With RPBE on rescaled r²SCAN geometries, we obtain for a free-standing 3.02 nm thick (111) film of W (wolfram) (Im-3m, #229) (33 atomic layers, 300 K, current along [10-1]) (remark: not checked against measurements) a ballistic electrical conductance per unit transverse length of 16.8 G₀/nm, an area-normalized ballistic conductance of 0.428 ×10¹⁵ S/m², a (G_bal/A)/(G_bal/A)_bulk of 0.523 and a σ/σ_bulk (same constant τ) of 0.273.

With PBE0-D3(BJ)//ωB97X-D3(BJ), we obtain for the gas-phase dissociative electron attachment e⁻ + SnOCl → SnO⁻ + Cl (remark: not checked against measurements) a thermochemical reaction threshold ΔE(0 K) of 1.37 eV.

Calculations on the gas-phase silylation reaction PtCl2(CO)2 + SiH4 → Pt(SiH3)Cl(CO)2 + HCl with CCSD(T)//ωB97X-D3(BJ) (remark: not checked against measurements) yield a molar reaction enthalpy ΔrH at T = 298 K of -25.6 kJ/mol.

With DFT-r2SCAN, we obtain for MoSi2 (moly disilicide) (I4/mmm, #139) (C11b structure, in shear on (001) along [100], other stresses relaxed) a length of the most stretched Si–Si bond at 17.5% shear strain of 2.847 Å, a length of the most stretched Si–Si bond at 21% shear strain of 2.909 Å, a length of the most stretched Si–Si bond at 23.2% shear strain of 2.995 Å, a length of the most stretched Si–Si bond at 23.9% shear strain of 3.024 Å, a length of the most stretched Si–Si bond at 24.5% shear strain of 3.056 Å and a length of the most stretched Si–Si bond at 25.4% shear strain of 3.104 Å.

Calculations on the reaction Si-OH + H2O → Si-OH + H2O of one molecule with one Si-OH bond in amorphous SiO2 with one OH group to six Si (modelled as Si36O75H6) (at one 1.62 Å bond picked for a low transition state, with the attacked Si bonded to 4 O, and the leaving O to 1 H and 1 Si at an angle of 114° to the bond) with r²SCAN+rVV10 (remark: this method missed its lab check on reaction energies; the glass is a bond-switching model; an exchange, so it measures only a rearrangement of the glass) yield a Gibbs energy of reaction ΔrG (25 °C, by-product as a free gas, all partial pressures 1 bar) of -0.07 eV, a Gibbs energy of reaction ΔrG (400 °C, by-product as a free gas, all partial pressures 1 bar) of -0.09 eV and a Gibbs energy of reaction ΔrG (900 °C, by-product as a free gas, all partial pressures 1 bar) of -0.11 eV.

Calculations on MoO2Br(ads) → MoO2(ads) + Br(ads) on the Mo(110) surface with harmonic transition-state theory on rev-vdW-DF2 (remark: this method missed its lab check on barriers; an earlier saddle may be higher) yield a 200 °C forward rate constant, log10(k/s⁻¹) of 9.2, a 300 °C forward rate constant, log10(k/s⁻¹) of 9.8, a 400 °C forward rate constant, log10(k/s⁻¹) of 10.2 and a log10 of the reverse reaction rate per site in s⁻¹ at unit coverages and 300 °C of 5.3.

With DFT-r2SCAN, we obtain for O_i in a-In-Ga-Zn-O (In:Ga:Zn = 1:3:2) (at a site where it rests at charge 0 as a peroxide ion, with O bonded to Zn at 1.98 Å, Zn at 2.07 Å, and O bonded to Ga at 1.85 Å, Ga at 2.13 Å, Fermi level at the conduction band minimum, against ½O2) (remark: a learned potential made the glass; not checked against measurements, and a related check on crystals missed; a single hole may be bound too weakly; one site in one model; includes a lasting rearrangement of the glass) a defect formation energy, q = -1 of -0.20 eV.

Calculations on PO* → O* + P* on Al-terminated θ-CuAl2(001) with r²SCAN+rVV10//rev-vdW-DF2 (remark: the same calculation in rev-vdW-DF2 missed its lab check; the surface itself rearranges) yield an energy barrier for the surface reaction from the adsorbed initial state of 0.62 eV.

Calculations on gaseous WF4(SH) (name: tetrafluoro(sulfanyl)tungsten) with ωB97M-V//ωB97X-D3(BJ) (remark: not checked against measurements; a ground state's spin is unsure) yield an EA (adiabatic) of 2.07 eV.

With ωB97M-V//ωB97X-D3(BJ), we obtain for the electron-attachment-induced fragmentation of vapor-phase WO2S into WOS⁻ and neutral O (remark: not checked against measurements) a thermochemical reaction threshold ΔE(0 K) of 3.89 eV.

With ωB97M-V//ωB97X-D3(BJ), we obtain for gaseous GeMe3Et (name: ethyltrimethylgermane) (remark: not checked against measurements) a first vertical ionization energy of 9.61 eV and an adiabatic ionisation potential (AIP) of 8.50 eV.

With DFT-HSE06, we obtain for the point defect Ti_Zn in ZnSe (zinc monoselenide) a distance between Ti and its nearest neighbor Se in the +2 charge state of 2.40 Å, a magnitude of the Ti displacement from its lattice site for defect charge +2 of 0.06 Å, a distance between Ti and its nearest neighbor Se in the +1 charge state of 2.48 Å, a magnitude of the Ti displacement from its lattice site for defect charge +1 of 0.07 Å, a distance between Ti and its nearest neighbor Se in the 0 charge state of 2.53 Å and a magnitude of the Ti displacement from its lattice site for defect charge 0 of 0.04 Å.

Calculations on the point defect B_Si in hafnon (hafnium(IV) silicate) (charge 0, spin 1/2, about Cs symmetry, nucleus: Si with 4 O at 1.62 to 1.63 Å, 3.2 Å from the atom with the most spin) with DD-PBE0 on HSE06 geometries (remark: the isotropic part lacks core polarization) yield an isotropic ²⁹Si hyperfine parameter A_iso of 0.80 MHz and a b(²⁹Si) (A∥ = a + 2b) of -0.38 MHz.

Calculations on the aqueous equilibrium [Ag(NH3)3]⁺ + NH3 ⇌ [Ag(NH3)4]⁺ with DLPNO-CCSD(T)/CBS//B3LYP-D4 plus ωB97M-V/SMD solvation with no outer waters (remark: the same calculation in ωB97M-V/SMD missed its lab check; the method's mean absolute error on like measurements is 9.5 log units) yield a log10 of the complex formation constant at 25 °C of -2.0.

Calculations on wurtzite GaN alloyed with Sc at 4.17% of the cation sites (stress-free, one quasi-random Ga46Sc2N48 cell, single domain) with DFT-PBEsol (remark: not checked against measurements) yield a piezoelectric stress coefficient e33 of 0.83 C m⁻², a piezoelectric stress coefficient e31 of -0.44 C m⁻², a piezoelectric stress coefficient e15 of -0.29 C m⁻² and an e31,f piezoelectric coefficient of a substrate-clamped film of -0.66 C m⁻².

Calculations on the aqueous reaction H2SO4 + Ti(OH)3(OTi(OH)3) → Ti(OH)3(OS(O)2(OH)) + Ti(OH)4 (undissociated molecules at 1 mol/L in pure water, no explicit solvent) with ωB97M-V/C-PCM//B3LYP-D4 (remark: checked against only a few measurements) yield a free-energy change ΔG from reactants to products at 25 °C of -4.3 kJ/mol.